First-principles data

Calculations on B_{i} in diamond cubic Si in Fd-3m (charge -1, C1 but nearly Cs symmetry) with PBEsol at r²SCAN's lattice yield a mean bond length d_B–Si from the defect B to its 2 nearest Si atoms (64-atom host supercell, 1×1×1 k-mesh) of 1.978 Å.